First-principles data

- C1 Ge10 Si1 (space group Cm), V_Ge⁰ defect (site 4 of 10), 36 atoms per supercell: r²SCAN electronic density of states near the Fermi level (within about 0.4 eV) 0.205 states/eV per atom
- gamma-MoC, Ga_Mo defect, substitution level 1/18: rev-vdW-DF2 electronic density of states near the Fermi level (within about 0.4 eV) 0.305 states/eV per atom
- L12 Pt₃In (space group Pm3̄m), Sb_In defect, substitution level 1/8: r²SCAN electronic density of states near the Fermi level (within about 0.4 eV) 0.613 states/eV per atom
- C1 Pb1 Y3 (space group Pm3̄m), Sb_Pb defect, substitution level 1/8: PBEsol electronic density of states near the Fermi level (within about 0.4 eV) 0.442 states/eV per atom